DFT results

At the r2SCAN meta-GGA level, Zn-site S in the core of the 30° Zn-core Shockley partial in zinc(II) sulfide [F4̄3m, No. 216] (Burgers vector 1/6⟨112⟩, line along ⟨110⟩, glide plane (111), core structure: glide set, unreconstructed, one defect per 15.2 Å of line) shows a nearest-neighbour distance of S in the bulk, charge state 0 of 2.34 angstrom, a Lowdin charge of S, bulk defect in charge state 0 of 0.07 e and a relaxation volume Ω_rel in the bulk for charge state 0 of 9.3 Å^3.